First-principles data

otherwise bare Ge(001)-(2×1) strained −1.5% in plane, reaction SiH3* → SiH2* + H* (decomposition of an adsorbed fragment; the group's H moves to a surface Ge atom that is two bonds from its site, and its Si atom bonds to a surface Ge atom that is two bonds from its site) at the two atoms of one dimer (Ge-SiH3 and Ge-H), slab model with a 2.48 nm² lateral cell / RPBE//r2SCAN+rVV10 (remark: not checked against measurements) / reaction energy to the product, at the best site found: 0.01 eV
loss of one H atom from adsorbed COOH to the surface, forming CO2* and H*, on Al-terminated NiAl(100) / rev-vdW-DF2 (remark: not checked against measurements) / reaction energy for separately adsorbed reactants and products: -1.02 eV
the reaction Si3H8* → SiH3SiH2SiH2* + H* on Ni/Si-terminated NiSi(111) precovered with 1.9 acac per nm², 1.54 nm² cell, acac: acetylacetonate / optB88-vdW//rev-vdW-DF2 (remark: not checked against measurements; an adsorbed state may be short-lived) / reaction energy for separately adsorbed reactants and products: -1.02 eV
PH2* → PH* + H* step on the (001) face of Al/Cu-terminated η2-CuAl, indexed with b < c < a / r2SCAN+rVV10//rev-vdW-DF2 (remark: not checked against measurements) / reaction energy for separately adsorbed reactants and products: 0.00 eV
reaction Rh(acac)(cod)* + O* → Rh(acac)* + cyclo[CH(O)CH2CH2CHCHCH2CH2CH]* on Rh(211), acac: acetylacetonate, cod: 1,5-cyclooctadiene / optB88-vdW//rev-vdW-DF2 (remark: this method puts whole depositions too far uphill) / reaction energy for separately adsorbed reactants and products: 0.20 eV
the reaction CH3CH2CH* → CH3CH2C* + H* on Si-terminated Mo5Si3(110) / rev-vdW-DF2 (remark: not checked against measurements) / reaction energy for separately adsorbed reactants and products: -0.38 eV
elementary step MoO(CH2CHCH2)* + * → MoO* + CH2CHCH2* on Mo(111) / RPBE//rev-vdW-DF2 (remark: this method puts whole depositions too far uphill) / reaction energy for separately adsorbed reactants and products: -0.02 eV
the reaction CH3CH* → CH2CH* + H* on Hf/N-terminated HfN(100) / rev-vdW-DF2 (remark: not checked against measurements) / reaction energy for separately adsorbed reactants and products: -0.22 eV
CH3OH* → CH3O* + H* on Ir(111) already carrying 3.9 × 10¹⁴ CO/cm², slab area 1.03 × 10⁻¹⁴ cm² per cell / RPBE//rev-vdW-DF2 (remark: not checked against measurements) / reaction energy for separately adsorbed reactants and products: 0.45 eV
reaction ZrCp2Cl2* → Zr(cyclo[CCHCHCHCH])CpCl2* + H* on Si-terminated ZrSi2(021) (axes c < a < b) / rev-vdW-DF2 (remark: this method puts whole depositions too far uphill) / reaction energy for separately adsorbed reactants and products: -0.93 eV
amorphous SiCN:H dielectric whose H atomic fraction is 21% (represented by Si46N32C26H28), reaction Si-H + HBr → Si-Br + H2 of one molecule with one Si-H bond, at one 1.49 Å bond picked for a low transition state, with the attacked Si bonded to H at 1.49, N at 1.77, C at 2.01 and C at 2.08 Å, and the leaving H to 1 Si / r2SCAN+rVV10 (remark: this method missed its lab check on reaction energies; the glass is a bond-switching model; this glass's gap and easiest reactions may be those of defects; the molecule splits at another bond first) / ΔE_rxn (vs. free molecule + empty glass, by-product removed to the gas phase, negative = favourable): -0.77 eV
CaMgSi2O6 glass, reaction Mg-O + NH3 → Mg-NH2 + H-O of one molecule with one Mg-O bond, 1.97 Å bond (low-product choice), Mg attacked with 4 O neighbours, leaving O with 1 Si and 2 Mg neighbours at 112° and 125° to the bond / r2SCAN on r2SCAN+rVV10 geometries (remark: the same calculation in r2SCAN+rVV10 missed its lab check on reaction energies; a learned potential made the glass; other bonds change too; the search is unsure in glasses with a metal; the attacked bond doesn't fully break) / reaction energy relative to the gas-phase molecule and the pristine glass (negative = exothermic): 0.47 eV
WO3 glass, reaction W-O + HBr → W-Br + H-O of one molecule with one W-O bond, at one 1.7 Å bond picked for a low transition state, with the attacked W bonded to 4 O, and the leaving O to 1 W / PBE0-D3(BJ) on r2SCAN+rVV10 geometries (remark: the same calculation in r2SCAN+rVV10 missed its lab check on reaction energies; a learned potential made the glass; other bonds change too; its cells are open ones, with large voids; the search is unsure in glasses with a metal; the molecule splits at another bond first; the attacked bond doesn't fully break) / reaction energy relative to the gas-phase molecule and the pristine glass (negative = exothermic): -1.21 eV
Si2N2O glass, reaction Si-N + HCl → Si-Cl + H-N of one molecule with one Si-N bond, single typical site: bond length 1.7 Å, Si under attack with 4 N neighbors, departing N with 3 Si neighbors and angles to the bond of 111° and 116° / PBE0-D3(BJ) on r2SCAN+rVV10 geometries (remark: the same calculation in r2SCAN+rVV10 missed its lab check on reaction energies; a learned potential made the glass; the molecule splits at another bond first; the attacked bond doesn't fully break) / reaction energy relative to the gas-phase molecule and the pristine glass (negative = exothermic): 0.72 eV
hydroxylated α-cristobalite SiO2(101) with 4.9 single silanols per nm², reaction O-La(C5H5)2* + O3 → O-La(C5H5)(C5H5O3)* (oxidant's insertion; following O-H* + LaCp3 → O-La(C5H5)2* + CpH; the grafted La is bonded to two O and two OH of the surface), slab model with a 1.63 nm² lateral cell / RPBE//r2SCAN+rVV10 (remark: not checked against measurements; other bonds change too) / energy of the product relative to the separated reactants: -0.08 eV
otherwise bare GaN(10-10), reaction H* + H* → H2(g) (recombinative desorption) at two bonded surface atoms (Sc-H and N-H), slab model with a 1.32 nm² lateral cell / rev-vdW-DF2//r2SCAN+rVV10 (remark: not checked against measurements) / net reaction energy to the desorbed, separated products: 0.66 eV / E_rxn, adsorbed final state, no desorption: 0.41 eV / energy needed to release the adsorbed product into the gas phase: 0.25 eV
the reaction Al(N(CH3)2)F* → AlF* + N(CH3)2* on Al/Ru-terminated RuAl(110) / optB88-vdW//rev-vdW-DF2 (remark: this method puts whole depositions too far uphill) / reaction energy for separately adsorbed reactants and products: 0.30 eV
the reaction Si3H8* → SiH3SiH2SiH2* + H* on Si-terminated Mo3Si(110) precovered with 3.7 PF3 per nm², 1.35 nm² cell / optB88-vdW//rev-vdW-DF2 (remark: not checked against measurements; the layer rearranges into a higher form than its reference, and a lower one may exist) / reaction energy for separately adsorbed reactants and products: -0.13 eV
reaction W((CH3)3CN)2(N(CH3)2)2* → W(CH3C(CH2)(CH3)N)((CH3)3CN)(N(CH3)2)2* + H* on Si-terminated tetragonal WSi2(112) / rev-vdW-DF2 (remark: this method puts whole depositions too far uphill) / reaction energy for separately adsorbed reactants and products: -0.57 eV
reaction AlH(CH3)2Cl* → AlH(CH3)Cl* + CH3* on Al/Cu-terminated θ-CuAl2(101) / r2SCAN+rVV10//rev-vdW-DF2 (remark: this method puts whole depositions too far uphill; a bond is so stretched that an adsorbate may be little more than its pieces) / reaction energy for separately adsorbed reactants and products: 0.06 eV
NH3* → NH2* + H* on Ru(10-15) precovered with 0.6 cymene nm⁻², 1.69 nm² cell, cymene: p-cymene / optB88-vdW//rev-vdW-DF2 (remark: not checked against measurements; the search may have missed a lower arrangement of the layer) / reaction energy for separately adsorbed reactants and products: -0.71 eV
OH-terminated β-Ga2O3(010) with 5.8 terminal OH/nm² plus 5.8 bridging OH/nm², reaction O-Ga(NMe2)2* + H2O → O-Ga(NMe2)(OH)* + HNMe2 (co-reactant's ligand exchange; following O-H* + Ga(NMe2)3 → O-Ga(NMe2)2* + HNMe2; the grafted Ga is bonded to one O and one OH of the surface), slab model with a 1.37 nm² lateral cell / RPBE//r2SCAN+rVV10 (remark: not checked against measurements; other bonds change too) / overall reaction energy, from separated reactants to separated products: -0.74 eV / energy needed to release the adsorbed product into the gas phase: -0.62 eV
Al(CH3)3* → Al(CH3)2* + CH3* on the (110) face of CoAl, Al/Co-terminated, with 6.6 CH3 nm⁻² preadsorbed, slab area 0.91 × 10⁻¹⁴ cm² per cell / optB88-vdW//rev-vdW-DF2 (remark: this method puts whole depositions too far uphill; the layer rearranges into a higher form than its reference, and a lower one may exist; an adsorbed state may be short-lived) / reaction energy for separately adsorbed reactants and products: 0.29 eV
LiF (100) surface, ligand transfer F* + Si(CH3)3(OCH3) → OCH3* + SiF(CH3)3, which hands OCH3 to a top Li atom (originally bonded to 5 F), periodic surface cell, 1.18 nm² in area / r2SCAN+rVV10 (remark: not checked against measurements; a surface atom is also pulled from its site; the product has a lower form) / net reaction energy including product desorption, relative to the separated reactants: 2.60 eV / energy of the desorbed gaseous product relative to its adsorbed state: 1.10 eV